1. La2Au3Zn4In [P-4m2, no. 115]: DFT (r2SCAN) L* value 80, a* (CIELAB colour) 0.00, color parameter b* 9, CIELAB chroma C* 9